Simulation summary

Crystal; Case; Theory; Remark; Core-level Hf 4f7/2 binding-energy shift (relative to the substrate's own line) [eV]
fluorinated (001) surface of monoclinic HfO₂ with a bridging F coverage of 7.6 nm⁻²; "surface Hf atom (bonded to 4 O, 2 F and H, and to C of the adsorbate; 1.0 Å below the adsorbate-free surface's top heavy atom) beside intact adsorbed ZnEt2, adsorbed at a surface density of 0.95 × 10¹⁴ per cm²"; PBEsol ΔSCF on r2SCAN+rVV10 geometries; "its lab check passed, but had no case like this; one of several forms of this termination; the surface is metastable, as it has a lower form; less sure for a transition metal in a compound"; 0.16